At the r²SCAN+D3(BJ) level, Ag2BGaS2Se2 [C2] shows a hole effective mass (harmonic mean over directions) of 0.749 m_0 and an excess enthalpy over a mechanical mixture of I-4 Ag2GaBS4 and I-4 Ag2GaBSe4 of 1.190 meV per atom.